HISS gives Ag3AsSe4 [P-43m, cubic] a K_0 of 46 GPa.
LDA gives CSi3 [P3m1, trigonal] (remark: doubtful: it includes the strain energy of another functional's geometry) a ΔE_f of 0.3 eV atom⁻¹.